DFT results

## MnCo7O12 [P-1]
DFT (r2SCAN) results
magnetization M: 0.10 Bohr magnetons per atom

## Ba3ZrSn2O9 [P4/mmm], +1% [001] uniaxial strain, lateral dimensions fixed
HSE06@PBE results
calculated lowest direct band-gap energy E_dir: 3.309 eV

## SnAl2 [Immm], biaxially strained by -1.6% in the (010) plane
PET-OMAD-S (machine-learned potential) results
V/N: 19.7 Å3/atom

## Bi2FeAlO6 [R3], biaxially strained by +2.4% in the (11-20) plane
DFT (PBE) results
largest atomic spin magnetic moment: 3.912 μ_B
elastic strain energy: 5.890 meV/atom
average in-plane stress (tensile positive): 2.963 GPa